Simulation summary

## ClI₂La [I4/m]
r²SCAN results
bulk modulus K: 21 GPa

## Al₂CsGe₂Ir₄ [P4/mmm]
r²SCAN results
bulk modulus K: 65 GPa

## CsZr2As3 [P-3m1]
r²SCAN results
bulk modulus K: 58 GPa

## Al₃Ru₈Sn₂Ta₃ [P4/mmm]
r2SCAN+rVV10 results
bulk modulus K: 251 GPa

## Ca3PbCdS5 [Cm]
r²SCAN results
bulk modulus K: 63 GPa

## CsCuHfSe₃ [Pnma]
r2SCAN+rVV10 results
bulk modulus K: 39 GPa

## W6GeSi [P4mm]
r²SCAN results
bulk modulus K: 277 GPa

## ThCr2Si2 [I4/mmm]
r²SCAN results
bulk modulus K: 116 GPa

## B₁₂O₂₅Zn₈ [Cm]
r2SCAN+rVV10 results
bulk modulus K: 155 GPa

## Ba3PtZrSe2S4 [Cc]
r²SCAN results
bulk modulus K: 40 GPa

## Nb11VB23H [P1]
r²SCAN results
bulk modulus K: 288 GPa

## O₆Sc₂W [P321]
r²SCAN results
bulk modulus K: 172 GPa